Calculated properties

According to r²SCAN+rVV10, C10H16Br2N2O2S in P-1 has a mean Bader charge on carbon atoms of 0.39 e, a mean Bader charge on hydrogen atoms of 0.10 e, a mean Bader charge on oxygen atoms of -1.24 e, a mean Bader charge on nitrogen atoms of -1.27 e, a mean Bader charge on sulfur atoms of 0.38 e and a mean Bader charge on bromine atoms of -0.43 e.
At the DFT (r2SCAN) level, La2Ir4SnGe3 in P-4m2 shows a mean Bader charge on lanthanum atoms of 1.64 e, a mean Bader charge on iridium atoms of -1.14 e, a mean Bader charge on tin atoms of 0.60 e and a mean Bader charge on germanium atoms of 0.23 e.
At the DFT (r2SCAN) level, monoclinic AuAgCa₃ in Pm, No. 6 shows a mean Bader charge on calcium atoms of 1.23 e, a mean Bader charge on silver atoms of -1.55 e and a mean Bader charge on gold atoms of -2.15 e.
According to DFT (r2SCAN), orthorhombic Ga₃TiZr₄ in Pmm2, No. 25 has a mean Bader charge on zirconium atoms of 1.11 e, a mean Bader charge on titanium atoms of -0.09 e and a mean Bader charge on gallium atoms of -1.45 e.
At the r²SCAN+rVV10 level, monoclinic Cu₂RbI₂Br in P2₁/m, No. 11 shows a mean Bader charge on rubidium atoms of 0.85 e, a mean Bader charge on copper atoms of 0.39 e, a mean Bader charge on iodine atoms of -0.48 e and a mean Bader charge on bromine atoms of -0.67 e.
According to r²SCAN+rVV10, rhombohedral ordered Cs₀.₆₂₅K₀.₃₇₅Cl in R-3m, No. 166 has a mean Bader charge on cesium atoms of 0.85 e, a mean Bader charge on potassium atoms of 0.86 e and a mean Bader charge on chlorine atoms of -0.85 e.
According to r²SCAN+rVV10, triclinic Sn₂InScCl₈ in P-1, No. 2 has a mean Bader charge on scandium atoms of 2.01 e, a mean Bader charge on indium atoms of 0.84 e, a mean Bader charge on tin atoms of 1.35 e and a mean Bader charge on chlorine atoms of -0.69 e.
According to DFT (r2SCAN), Mg14AgIn in P4/mmm has a mean Bader charge on magnesium atoms of 0.51 e, a mean Bader charge on silver atoms of -3.74 e and a mean Bader charge on indium atoms of -3.45 e.
According to DFT (r2SCAN), tetragonal CuNi₃Sr₂Sb₄ in P-4m2, No. 115 has a mean Bader charge on strontium atoms of 1.39 e, a mean Bader charge on nickel atoms of -0.36 e, a mean Bader charge on copper atoms of -0.11 e and a mean Bader charge on antimony atoms of -0.40 e.
At the DFT (r2SCAN) level, hexagonal Rh₃Sc₃Ge₂As in P-62m, No. 189 shows a mean Bader charge on scandium atoms of 1.60 e, a mean Bader charge on rhodium atoms of -0.78 e, a mean Bader charge on germanium atoms of -1.00 e and a mean Bader charge on arsenic atoms of -0.46 e.
At the DFT (r2SCAN) level, orthorhombic Ir₄Zr₃Sc in Pmmm, No. 47 shows a mean Bader charge on scandium atoms of 1.61 e, a mean Bader charge on zirconium atoms of 1.71 e and a mean Bader charge on iridium atoms of -1.69 e.
According to DFT (r2SCAN), monoclinic Bi₃O₄Cl in C2/c, No. 15 has a mean Bader charge on bismuth atoms of 1.91 e, a mean Bader charge on oxygen atoms of -1.24 e and a mean Bader charge on chlorine atoms of -0.79 e.
According to r²SCAN+rVV10, trigonal BiPbLiCl₆ in P-31c, No. 163 has a mean Bader charge on lithium atoms of 0.92 e, a mean Bader charge on lead atoms of 1.38 e, a mean Bader charge on bismuth atoms of 1.77 e and a mean Bader charge on chlorine atoms of -0.68 e.
At the DFT (r2SCAN) level, tetragonal Ga₅CrLa in P4/mmm, No. 123 shows a mean Bader charge on lanthanum atoms of 1.28 e, a mean Bader charge on chromium atoms of 0.41 e and a mean Bader charge on gallium atoms of -0.34 e.
According to DFT (r2SCAN), orthorhombic RhY₃ in Pnma, No. 62 has a mean Bader charge on yttrium atoms of 0.97 e and a mean Bader charge on rhodium atoms of -2.90 e.
According to DFT (r2SCAN), orthorhombic Au₅Pd₆Y in Cmmm, No. 65 has a mean Bader charge on yttrium atoms of 1.78 e, a mean Bader charge on palladium atoms of -0.11 e and a mean Bader charge on gold atoms of -0.22 e.
At the DFT (r2SCAN) level, orthorhombic Ga₅Ir₃Sc₂ in Cmc2₁, No. 36 shows a mean Bader charge on scandium atoms of 1.63 e, a mean Bader charge on iridium atoms of -1.67 e and a mean Bader charge on gallium atoms of 0.35 e.
At the r²SCAN+rVV10 level, NaB(OH)4 in P21/c shows a mean Bader charge on sodium atoms of 0.89 e, a mean Bader charge on hydrogen atoms of 0.61 e, a mean Bader charge on boron atoms of 2.43 e and a mean Bader charge on oxygen atoms of -1.44 e.
At the DFT (r2SCAN) level, monoclinic Cu₄Mg₅ in C2/m, No. 12 shows a mean Bader charge on magnesium atoms of 1.49 e and a mean Bader charge on copper atoms of -1.86 e.
According to DFT (r2SCAN), tetragonal Ag₂Pd₅Mn in I4/mmm, No. 139 has a mean Bader charge on manganese atoms of 0.99 e, a mean Bader charge on palladium atoms of -0.24 e and a mean Bader charge on silver atoms of 0.11 e.
According to DFT (r2SCAN), hexagonal GaAuBa in P6₃/mmc, No. 194 has a mean Bader charge on barium atoms of 1.28 e, a mean Bader charge on gold atoms of -1.14 e and a mean Bader charge on gallium atoms of -0.13 e.
According to r²SCAN+U+rVV10, CoSnBr6 in C2/c has a mean Bader charge on cobalt atoms of 1.14 e, a mean Bader charge on tin atoms of 1.78 e and a mean Bader charge on bromine atoms of -0.49 e.
At the DFT (r2SCAN) level, monoclinic Nb₃AgO₈ in Cm, No. 8 shows a mean Bader charge on silver atoms of 0.72 e, a mean Bader charge on niobium atoms of 2.85 e and a mean Bader charge on oxygen atoms of -1.16 e.
At the DFT (r2SCAN) level, cubic Ni₄MnY in F-43m, No. 216 shows a mean Bader charge on yttrium atoms of 1.58 e, a mean Bader charge on manganese atoms of 0.52 e and a mean Bader charge on nickel atoms of -0.52 e.
At the r²SCAN+rVV10 level, tetragonal ordered SrMg₀.₅Zn₀.₅Bi₂ in I-4m2, No. 119 shows a mean Bader charge on strontium atoms of 1.38 e, a mean Bader charge on magnesium atoms of 1.54 e, a mean Bader charge on zinc atoms of 0.03 e and a mean Bader charge on bismuth atoms of -1.09 e.
At the DFT (r2SCAN) level, HgZnO2 in Pna21 shows a mean Bader charge on mercury atoms of 0.93 e, a mean Bader charge on zinc atoms of 1.33 e and a mean Bader charge on oxygen atoms of -1.13 e.
At the DFT (r2SCAN) level, orthorhombic Al₆AuPd₅ in Cmmm, No. 65 shows a mean Bader charge on palladium atoms of -1.76 e, a mean Bader charge on gold atoms of -2.07 e and a mean Bader charge on aluminum atoms of 1.82 e.
According to DFT (r2SCAN), tetragonal FeNbTi₂ in P4/mmm, No. 123 has a mean Bader charge on titanium atoms of 1.06 e, a mean Bader charge on niobium atoms of -0.65 e and a mean Bader charge on iron atoms of -1.47 e.
According to DFT (r2SCAN), orthorhombic Zn₄Pt₂Ir in Cmmm, No. 65 has a mean Bader charge on iridium atoms of -0.77 e, a mean Bader charge on platinum atoms of -0.79 e and a mean Bader charge on zinc atoms of 0.58 e.
According to DFT (r2SCAN), orthorhombic Fe₂MnTa₃ in Cmmm, No. 65 has a mean Bader charge on tantalum atoms of 0.79 e, a mean Bader charge on manganese atoms of -0.75 e and a mean Bader charge on iron atoms of -0.82 e.
According to DFT (r2SCAN), triclinic Mg₇CaSi₈O₂₄ in P1, No. 1 has a mean Bader charge on calcium atoms of 1.61 e, a mean Bader charge on magnesium atoms of 1.77 e, a mean Bader charge on silicon atoms of 3.32 e and a mean Bader charge on oxygen atoms of -1.69 e.
At the r²SCAN+rVV10 level, monoclinic GaBa₂SbN in P2₁/m, No. 11 shows a mean Bader charge on barium atoms of 1.28 e, a mean Bader charge on gallium atoms of 0.24 e, a mean Bader charge on antimony atoms of -1.12 e and a mean Bader charge on nitrogen atoms of -1.68 e.